DFT results

ωB97X-D3(BJ) predicts that the bimolecular gas-phase exchange WCl6 + GeH4 → WHCl5 + GeH3Cl has a length of the first reactant's tungsten–chlorine bond undergoing reaction of 2.27 angstrom, a Mayer bond order of the first reactant's reacting tungsten–chlorine bond of 1.17, a Hirshfeld charge of W in the first reactant of 0.57 e, a reacting Ge-H bond distance in reactant 2 of 1.53 angstrom, a Mayer bond order of the reacting Ge-H bond in the second reactant of 0.96 and a q(Ge) (Hirshfeld, second reactant) of 0.24 e. transition-state theory on r2SCAN+rVV10 with PBEsol's prefactor gives a single Ni atom adsorbed on the Rh(111) surface at a biaxial tensile strain of 3% (remark: not checked against measurements; the slab's magnetism may be an artefact) an adatom hop rate per path along the easy diffusion direction at 25 °C of 1.7e+08 s⁻¹, an adatom hop rate per path along the easy diffusion direction at 100 °C of 1.2e+09 s⁻¹, an adatom hop rate per path along the easy diffusion direction at 250 °C of 1.2e+10 s⁻¹ and an adatom hop rate per path along the easy diffusion direction at 400 °C of 4.2e+10 s⁻¹. PBEsol on HSE06 geometries gives an Y atom occupying a Zr lattice site neighboring the O vacancy (YZr–VO) in zircon-type ZrSiO4 (charge 0, spin 1/2, about Cs symmetry, nucleus: O with 1 Si at 1.61 Å and 2 Zr at 2.23 to 2.25 Å, 1.61 Å from the atom with the most spin) (remark: this charge is never the stable one) an isotropic part of the ¹⁷O hyperfine tensor of -48.2 MHz, a ¹⁷O dipolar hyperfine coupling T (A∥ = a_iso + 2T) of -13.5 MHz, a ¹⁷O quadrupole coupling constant of 3.23 MHz and a Voronoi spin population of the atom of 0.088 electrons. HSE06 on r2SCAN geometries gives an O atom (bonded to 1 Ga and 2 Zn; 3.63 Å from the defect) at an O vacancy holding one H (charge +1; as H on metal; the missing O was bonded to 1 Ga and 3 Zn; nearest metals Ga at 1.7 Å, Zn at 2.0 Å, Zn at 2.3 Å, Zn at 2.4 Å and Zn at 3.4 Å) in a-Ga-Zn-O (cation ratio Ga:Zn = 1:5) (remark: such values missed their lab check; a learned potential made the glass) a ¹⁷O quadrupole coupling constant (C_Q) of 5.25 MHz.